compound  space group  theory  remark  mixing enthalpy with respect to I4/mcm CaTiO3 and I4/mcm CaTiS3 [meV/atom]
Ca2Ti2S3O3  Fmm2  r2SCAN+D3(BJ)  doubtful: it includes the strain energy of another functional's geometry  31.96